trigonal AgMgAcAs₂ (P3m1) by r2SCAN → heat of formation -1.00 eV per atom
ThFe3Co2 (P6/mmm) by r2SCAN → magnetic moment 1.69 μ_B/atom
triclinic TaBiO₄, (001) facet by band alignment in G0W0 (on r2SCAN's bands) (remark: about 0.5 eV more on a face of like energy) → E_vac − E_VBM at the G0W0 level 7.13 eV, G0W0 electron affinity of the most stable surface 2.73 eV
Zn16PdSn7O32 (C2/m) by r2SCANh → magnetic moment 0.00 μ_B/atom
monoclinic ordered Ga₀.₅Al₀.₅Te (Cm), (010) facet by r2SCAN+rVV10 (remark: perhaps lowered by a distortion) → surface energy per unit area 0.57 J/m2
trigonal IrSc₅Bi₆Te₆O₃₆ (P321) by r2SCAN → ρ_calc 6.89 g/cm^3, E_hull (compound itself excluded from the hull) 22 meV atom⁻¹, cohesive energy 4.71 eV per atom
SnGe3W4O16 (R3) by r2SCAN → ρ_calc 5.62 g/cm^3, E_hull (compound itself excluded from the hull) 99 meV atom⁻¹, cohesive energy 5.76 eV per atom
MgRh2IrGaGe (Pnma) by r2SCAN → volume per atom 13.9 Å³/atom
tetragonal GaRbPo₂ (I4/mcm) by r2SCAN → ρ_calc 6.37 g/cm^3, E_hull (compound itself excluded from the hull) -37 meV atom⁻¹, cohesive energy 2.65 eV per atom
triclinic AgRbTe (P-1) by r2SCAN+rVV10 → ρ_calc 5.04 g/cm^3, E_hull (compound itself excluded from the hull) 39 meV atom⁻¹, cohesive energy 2.86 eV per atom
fluorite-type PtGa2 (Fm-3m) by r2SCAN → computed band gap 0.00 eV; vs experimental value: band gap 0 eV (CaF2 type, a metal, no gap)
trigonal In₃Zr₄Na₄N₂ (P3m1) by r2SCAN+rVV10 → bulk modulus B_0 43 GPa
orthorhombic Ni₂V₅Ge (Pmm2) by r2SCAN → shear modulus 101 GPa, tensile modulus 261 GPa
hexagonal ZnCsP (P6₃/mmc), (11-22) facet by r2SCAN → surface energy per unit area 0.33 J/m2
monoclinic Bi₄Si₃O₁₃ (C2) by HSE06 → computed E_g (direct) 4.92 eV, computed band gap with SOC 4.41 eV, ρ_calc 6.43 g/cm^3, E_hull (compound itself excluded from the hull) 89 meV atom⁻¹
orthorhombic Pd₁₁NiZr₄ (Amm2) by r2SCAN → bulk modulus B_0 187 GPa
Si3O3N2 (Cmc21) by r2SCAN → electronic dielectric permittivity ε_el (r2SCAN meta-GGA) 2.90
hexagonal W₂TaKSi₆N₁₂ (P-62m) by r2SCAN → ρ_calc 5.79 g/cm^3, cohesive energy 6.18 eV per atom
monoclinic GaRbS₂ (C2/c) by r2SCAN → heat of formation -1.25 eV per atom
tetragonal ZnLi₂Se₂ (P4₂/nmc) by derived from HSE06, and from the study of doping limits (r2SCAN+rVV10, against HSE06's band edges) → width of the Fermi-level window between the doping limits 1.00 eV
orthorhombic ordered Hf₀.₅Zr₀.₅Ni (Amm2) by r2SCAN, from the Fermi surface → average Drude plasma frequency 3.72 eV
tetragonal GaCuBa₂S₄ (I-4), (101) facet by r2SCAN (remark: perhaps lowered by a distortion) → surface energy per unit area 0.44 J/m2
monoclinic ordered Sr₁.₅Ca₀.₅Pt (C2/m) by r2SCAN → computed band gap 0.00 eV
rhombohedral Hf₂MgN₃F (R-3m) by r2SCAN+rVV10 → heat of formation -2.19 eV per atom
orthorhombic Ni₃Y₄Ge (Pmm2) by r2SCAN → volume per atom 20.9 Å³/atom
orthorhombic TaRb₃Te₄ (Pnma) by r2SCAN+rVV10 → ρ_calc 4.72 g/cm^3, E_hull (compound itself excluded from the hull) -70 meV atom⁻¹, cohesive energy 3.58 eV per atom
monoclinic NiCaSi (P2₁/c) by r2SCAN → volume per atom 18.4 Å³/atom
orthorhombic GaIrSc (Pnma), (210) facet by r2SCAN (remark: on (210), nearest to Ir) → E_ads(dissociated CH₄, adjacent fragments, r2SCAN) -0.02 eV
hexagonal Mg₄PoSe₃ (P-6m2) by G0W0 with spin-orbit coupling → computed band gap 0.80 eV
cubic TiAu₃NaTe₄ (P-43m) by r2SCAN+rVV10 → heat of formation -0.42 eV per atom
CuAsF6 (C2/m), (11-1) surface by r2SCAN → surface energy per unit area 0.14 J/m2
orthorhombic PtZrSi (Pnma), (112) facet by r2SCAN → surface energy per unit area 2.03 J/m2